Calculated properties

- Al2Sr3Ge3 (Cmcm, no. 63): r2SCAN meta-GGA ε″ (interband, 0.5 eV) 18, ε″ (interband, 0.75 eV) 14, ε″ (interband, 1 eV) 14, ε″ (interband, 1.25 eV) 15, ε″ (interband, 1.5 eV) 16, ε″ (interband, 2 eV) 15
- Zn3RhMg2 (R-3m, no. 166): r2SCAN meta-GGA ε″ (interband, 0.5 eV) 42, ε″ (interband, 0.75 eV) 33, ε″ (interband, 1 eV) 31, ε″ (interband, 1.25 eV) 28, ε″ (interband, 1.5 eV) 23, ε″ (interband, 2 eV) 17
- Ta5B2As (I4/mcm, no. 140): r2SCAN meta-GGA ε″ (interband, 0.5 eV) 58, ε″ (interband, 0.75 eV) 51, ε″ (interband, 1 eV) 38, ε″ (interband, 1.25 eV) 33, ε″ (interband, 1.5 eV) 27, ε″ (interband, 2 eV) 22
- Cu3CaSe3 (R-3, no. 148): r2SCAN meta-GGA ε″ (interband, 0.5 eV) 25, ε″ (interband, 0.75 eV) 9.1, ε″ (interband, 1 eV) 4.2, ε″ (interband, 1.25 eV) 1.2, ε″ (interband, 1.5 eV) 0.20, ε″ (interband, 2 eV) 1.1